r2SCAN+rVV10 gives AlNaS₅Zn₃ [P2₁2₁2₁] a formation energy of -1.10 eV per atom.